Fe2Ni3Pt3 (Im-3m) was studied in DFT (r2SCAN), where its volume equals 12.9 Å³ per atom.